TaRu7 [P-6m2] was studied in DFT-PBEsol, where its incompressibility equals 322 GPa.
The (131) surface of YHf2N3 [C2/m] was studied in DFT (r2SCAN), where its specific surface energy equals 1.52 J m-2.